Simulation summary

Compound & Space group & System & Functional & Remark & Result \\
\hline
gallium nitride & - & Hfᵢ diffusion, +2 charge state & RPA+ on r2SCAN's orbitals & In r2SCAN a form with the displaced host atom further from the guest, or the host further rearranged, lies up to 0.1 eV below the lowest compact form; this method missed its lab check & (0 0 1) in-plane migration barrier 1.68 eV \\
MgIrGa₂ & P2₁/c, No. 14 & magnesium vacancy hopping, path: the easiest & HSE06 on a learned potential's paths & - & migration barrier E_m 2.12 eV \\
carbon & - & Hfᵢ diffusion, diamond-cubic, neutral & r²SCAN & - & activation energy for 3D migration 3.27 eV \\
cadmium telluride & - & Naᵢ diffusion, +1 charge state & RPA+ on r2SCAN's orbitals & this method missed its lab check & activation energy for 3D migration 0.58 eV \\
gallium oxide & C2/m, No. 12 & zirconium–vacancy pair moving on the gallium sublattice, β-phase, -2 charge state & HSE & r2SCAN's barrier changed by -0.36 eV from the smaller supercell to the larger, so it may not be converged in the cell's size & ΔE_m ([0 1 0] direction) 2.28 eV; peak energy of the highest guest-atom jump 2.28 eV \\
YAG & Ia3̄d, No. 230 & Mgᵢ diffusion, garnet, +2 charge state & HSE & - & migration barrier for 3D diffusion 0.94 eV \\
hafnium oxide & - & Alᵢ diffusion, monoclinic, +3 charge state & r²SCAN & this method missed its lab check & (1 0 0) in-plane migration barrier 2.44 eV \\
copper pyrovanadate & Fdd2, No. 43 & copper vacancy hopping, ion charge: 2, path: the easiest & HSE06 on a learned potential's paths & - & migration barrier E_m 1.09 eV \\
thortveitite-type Sc2Ge2O7 & C2/m & Sc migration by the vacancy mechanism, charge: 3, path: the easiest & HSE06 on a learned potential's paths & - & migration barrier E_m 1.77 eV \\
silicon & - & Mnᵢ diffusion, +1 charge state, unpaired electrons: 4 & RPA+ on r2SCAN's orbitals & r2SCAN's gap at that k-point is only 0.44 eV in one structure, and the RPA is unsure at small gaps & activation energy for 3D migration 0.66 eV \\
yttrium oxide & Ia3̄, No. 206 & Feᵢ diffusion, bixbyite, neutral, unpaired electrons: 2 & HSE & - & migration barrier for 3D diffusion 0.97 eV \\
zinc telluride & - & Feᵢ diffusion, neutral, unpaired electrons: 2 & r²SCAN & The search reached its limit of time before it had tried every likely hop, so a lower path is likelier than usual; By HSE06's final energies the form with 4 unpaired electrons is 0.06 eV lower, but its own barrier failed a test & migration barrier for 3D diffusion 0.47 eV \\
boron arsenide & F4̄3m, No. 216 & indium–vacancy pair moving on the boron sublattice, zinc-blende, -3 charge state & r²SCAN & The r2SCAN search in 216 sites also met a path whose top is at only about 3.4 eV & migration barrier for 3D diffusion 3.92 eV; peak energy of the highest guest-atom jump 1.38 eV \\
orthorhombic lanthanum lutetium oxide & - & lanthanum vacancy hopping, ion charge: 3, path: the easiest & HSE06 on a learned potential's paths & - & migration barrier E_m 3.24 eV \\
silicon carbide & - & Alᵢ diffusion, 4H, +3 charge state & RPA+ on HSE06's orbitals & this method missed its lab check & (0 0 1) in-plane migration barrier 2.49 eV \\
Al2O3 & C2/m & Ag migration by the interstitial mechanism, θ-phase, charge +1 & HSE & The lowest form's or the saddle's largest moves, in the smaller cell and then in HSE06, add up to over 0.8 Å, so HSE06's value is less sure & ΔE_m ([0 1 0] direction) 0.29 eV \\
ZrO2 & - & H migration by the interstitial mechanism, monoclinic, charge +1 & r²SCAN & this method missed its lab check & (1 0 0) in-plane migration barrier 0.48 eV \\
silver arsenate & P4̄3n, No. 218 & silver vacancy hopping, ion charge: 1, path: the easiest & HSE06 on a learned potential's paths & - & migration barrier E_m 0.08 eV \\
scandium oxide & Ia3̄, No. 206 & Sbᵢ diffusion, bixbyite, +5 charge state & r²SCAN & r2SCAN's barrier changed by +0.54 eV from the smaller supercell to the larger, so it may not be converged in the cell's size & migration barrier for 3D diffusion 3.21 eV \\
strontium titanate & - & Agᵢ diffusion, tetragonal, +1 charge state & HSE & this method missed its lab check & activation energy for 3D migration 1.31 eV \\
gallium antimonide & - & Wᵢ diffusion, neutral & r²SCAN & At the highest saddle the closed shell isn't the lowest electronic state; If the spin changes on the way, to 2 unpaired electrons, the barrier in r2SCAN in the smaller cell could be as low as 1.24 eV; In r2SCAN, in the smaller cell, this record's own spin lies at only 1.50 eV at the highest saddle of the path with 2 unpaired electrons; If the spin changes on the way, to 4 unpaired electrons, the barrier in HSE06 could be as low as 1.10 eV & migration barrier for 3D diffusion 1.81 eV \\
aluminum nitride & - & Znᵢ diffusion, neutral & r²SCAN & this method missed its lab check & (0 0 1) in-plane migration barrier 0.40 eV \\
beryllium oxide & - & Liᵢ diffusion, wurtzite, +1 charge state & r²SCAN & this method missed its lab check & (0 0 1) in-plane migration barrier 1.39 eV \\
molybdenum disulfide & - & Arᵢ diffusion, bulk 2H, neutral & RPA+ on HSE06's orbitals & r2SCAN's barrier changed by -0.35 eV from the smaller supercell to the larger, so it may not be converged in the cell's size; r2SCAN's value in the smaller cell, where this and the later corrections are taken, differs from the larger cell's by 0.34 eV; The program warned of gap_may_close; this method missed its lab check & (0 0 1) in-plane migration barrier 1.45 eV \\